First-principles data

Task: estimate the r2SCAN meta-GGA result for an interstitial Ca in organosilicate glass (SiCOH), CH3/Si = 1/3 (for q = 0, averaged over cells with only the lowest-energy site of each counted) (remark: this method missed its lab check; the glass is a bond-switching model).
Answer: distance from Ca to its nearest atom 2.11 Å

Task: estimate the HSE06 on r2SCAN geometries result for an O atom (bonded to 3 In and 1 Ga; 3.07 Å from the defect) at interstitial H (charge -1; as a hydroxyl; nearest metals In at 2.7 Å, In at 2.8 Å, In at 2.9 Å, Ga at 2.9 Å and Ga at 2.9 Å) in amorphous In-Ga-Zn oxide (In:Ga:Zn = 2:1:1) (remark: such values missed their lab check; a learned potential made the glass; metals trap two of the electrons, and in HSE06 such forms are almost never as stable as charge +1; includes a lasting rearrangement of the glass).
Answer: quadrupole coupling C_Q of ¹⁷O -1.97 MHz